DFT results

compound	space group	case	method	remark	result
PtSn2	P21/c	-	HSE06 hybrid DFT	-	N(E) within ~0.4 eV of EF 0.359 states/eV per atom
Hf2Pt9Zn intermetallic	P4/mmm	-	SCAN+rVV10	-	N(E) within ~0.4 eV of EF 0.453 states/eV per atom
Zr5TiTa2N2	I4/mmm	-	SevenNet-l3i5 (machine-learned potential)	-	B0 134 GPa
ordered Hf0.5Ti0.5S2	Imma	-	r2SCAN meta-GGA	-	average distance from Hf to its 6 nearest neighbors 2.528 Å
TiAl5 intermetallic	Cmmm	(010) face, 12.5 Å thick layer	DFT-LDA	doubtful: it includes the strain energy of another functional's geometry	surface energy γ 1.09 J/m²
calcium copper arsenide CaCu2As2	Cmme	Ag_Cu center (5-fold site), 1/12 substitution	DFT-LDA	-	N(E) within ~0.4 eV of EF 0.278 states/eV per atom
HfPd6Zn5 intermetallic	Cmmm	(010) face, 6.0 Å thick layer	r2SCAN meta-GGA	-	vacuum work function 4.49 eV
α-germanium nitride	-	Mn_Ge center (site 2 of 2), 1/12 substitution	HISS	-	computed energy gap between occupied and unoccupied states 2.262 eV; M_tot per cell 3 Bohr magnetons; largest on-site spin moment 2.630 Bohr magnetons
Zn4S3Te	P-4m2	neutral Te vacancy, 32-atom cell, from the pure elements	r2SCAN meta-GGA	-	ΔEf 3.01 eV
gold tin antimonide AuSnSb2	I-42d	Si_Sn center, 1/8 substitution	BEEF-vdW	doubtful: it includes the strain energy of another functional's geometry	energy of substitution 0.47 eV
SrPdAgSi2	I-4m2	Zr substituting for Sr, 1 in 5	DFT (PBEsol)	-	energy of substitution 0.20 eV
ordered CdS0.5Se0.5	I-42d	-	HSE12	-	computed maximum bandgap in the neighbourhood of the Fermi energy 2.108 eV; computed energy gap between occupied and unoccupied states 2.108 eV
Ca5Pd4Ag intermetallic	P4/mmm	(110) face, 9.9 Å thick layer	DFT (PBEsol)	-	surface energy γ 0.76 J/m²
BiSb3SeTe5	Pm	-	r2SCAN+D3(BJ)	doubtful: the gap is so narrow that the bands may be inverted	directionally averaged hole effective mass (harmonic mean) 0.104 m₀
barium hafnium tin oxide BaHfSn2O7	C2	-	HSE06 hybrid DFT	-	unit-cell parameter a 7.595 Å; unit-cell edge length b 9.095 Å; c-axis length 5.201 Å; crystal density 6.224 g/cm^3; ⟨dNN⟩ 2.005 Å; average distance from Hf to its 6 nearest neighbors 2.086 Å
ordered Hf0.5Ti0.5Te2	P2/m	free-standing 2D crystal, 1L nanosheet	HSE06+D3(BJ)	doubtful: it includes the strain energy of another functional's geometry	formation energy from the elements -0.68 eV per atom